According to HSE06, Sn5SSe3Te in I4mm (at 0.5 GPa) has a calculated smallest direct gap of 0.231 eV. At the HSEsol level, Cu7Fe in I4/mmm shows a net magnetic moment of 0.4 μB per atom. According to PBEsol, Li4SnSiS6 in Cm has a mean electron effective mass of 0.40 electron masses. According to GW (G0W0@HSE06), LiAs3O8 in C2/m (+3% biaxial strain in the (001) plane, other dimensions held) has a calculated band gap of 4.1 eV.